Simulation summary

| Formula | Space group | Method | Bulk modulus K [GPa] |
|---|---|---|---|
| Zn2Mg3O5 | R-3m | SevenNet-l3i5+D3(BJ) (machine-learned potential) | 161 |